Compound  Case  Theory  Remark  Result
CH$_{3}$C(C)CH$_{2}$* dissociation to CH$_{3}$C(C)CH* + H* at the (10$\bar{1}$5) surface of ruthenium  -  RPBE//rev-vdW-DF2  not checked against measurements  reaction energy with each species adsorbed separately -0.40 eV
Si(111) capped by a monolayer of H, one on each topmost Si  etch step (*Si)3SiH + H(g) → (*Si)2SiH2 + *Si• (H• breaking the Si-Si back bond), A = 1.15 nm² per surface cell  r²SCAN+rVV10  not checked against measurements  energy change from the separated reactants to the product -0.81 eV
NH$_{2}$/NH-terminated a-Si$_{3}$N$_{4}$ (4.3 NH$_{2}$ nm⁻², 4.3 NH nm⁻²)  etch step (*N)2(*NH)SiF + HF(g) → (*N)2SiF2 + *NH2 (HF breaking the Si-N back bond (to *NH)), Si site with initial bond lengths Si-F 1.61 Å and Si-N 1.70, 1.78, 1.82 Å, breaking the 1.70 Å bond, 1.16 nm² cell  RPBE//r²SCAN+rVV10  not checked against measurements; one patch of a glass that a learned potential made; one site of one small amorphous model; other bonds change too; the surface is metastable, as it has a lower form  energy of reaction from isolated reactants to product at the most favorable site sampled 1.63 eV
the reaction SiF3I* → SiF3* + I* on Ni/Si-terminated NiSi(010) (axes b < a < c)  -  r²SCAN+rVV10//rev-vdW-DF2  not checked against measurements  reaction energy with each species adsorbed separately -1.47 eV
reaction SiClOH* → OH* + SiCl* on Mo/Si-terminated tetragonal MoSi2(110)  -  RPBE//rev-vdW-DF2  not checked against measurements  reaction energy with each species adsorbed separately 0.28 eV
Cu$_{2}$O(100) with a bridging OH density of 5.6 nm⁻², as a model of the native oxide on Cu  reaction O-H* + WCl5 → O-WCl4* + HCl, slab cell with a surface area of 1.43 nm²  rev-vdW-DF2//r²SCAN+rVV10  not checked against measurements  ΔE$_{rxn}$ (separated reactants → adsorbed products) -1.68 eV; reaction energy including product desorption, relative to the separated reactants -1.40 eV; energy of desorption of the volatile product 0.28 eV
Si0.5Ge0.5(100)-(2×1), with one H on each dimer atom  reaction Si-H* + BuSH → Si-SBu* + H2 (BuSH = butanethiol), 1.22 nm² cell  ωB97M-V//r²SCAN+rVV10  not checked against measurements; one random arrangement of the alloy  ΔE$_{rxn}$ (separated reactants → adsorbed products) -0.84 eV; reaction energy including product desorption, relative to the separated reactants -0.78 eV; energy of desorption of the volatile product 0.06 eV
MoO$_{2}$(NH)Cl* → MoO$_{2}$(NH)* + Cl* on the Mo/N-terminated β-Mo$_{2}$N(001) surface  -  RPBE//rev-vdW-DF2  this method puts whole depositions too far uphill; the program warned about an electronic state  reaction energy with each species adsorbed separately 0.08 eV
Mo(110) with 3.6 Cl per nm² on its terrace  etch step *MoCl4 + *Cl → MoCl5(g) (the Mo is an adatom, and takes Cl from the terrace), 1.12 nm² cell  RPBE//r²SCAN+rVV10  not checked against measurements; the open-shell product is less sure  overall reaction energy to the desorbed products 4.70 eV
O$_{2}$ dissociation (O$_{2}$* → 2 O*) on Ir(111) with 3.1 preadsorbed acac ligands per nm²  1.61 nm² cell, acac: acetylacetonate  rev-vdW-DF2  not checked against measurements; the layer rearranges into a lower form than its reference; an adsorbed state may be short-lived; the layer has a lower arrangement that the search missed; the search may have missed a lower arrangement of the layer  reaction energy with each species adsorbed separately -2.22 eV
OH-covered a-SiO$_{2}$ with 4.1 OH nm⁻²  reaction O-SiH2(NEt2)* → O-SiH3* + EtN=CHMe (β-hydride elimination; following O-H* + SiH2(NEt2)2 → O-SiH2(NEt2)* + HNEt2; the grafted Si is bonded to one O of the surface), lateral cell area of 1.45 nm²  HSE06-D3(BJ)//r²SCAN+rVV10  not checked against measurements; one patch of a glass that a learned potential made  reaction energy ΔE$_{r}$ to the isolated products 2.27 eV; E$_{rxn}$, adsorbed final state, no desorption 1.36 eV; energy required to desorb the gaseous product 0.91 eV
clean W(110)  reaction Mo(PhEt)2 → C16H19Mo* + H* (by C-H scission; Mo(PhEt)2 = bis(ethylbenzene)molybdenum) at a full inhibitor layer of (dimethylamino)trimethylsilane (bound by SiMe3(NMe2) → SiC5H14N* + ½ H2; 2.0 per nm²), slab cell with a surface area of 1.48 nm²  r²SCAN+rVV10  not checked against measurements; a structure isn't fully relaxed; other bonds change too; the inhibitors move aside, over an unknown barrier  ΔE$_{rxn}$ (separated reactants → adsorbed products) -0.21 eV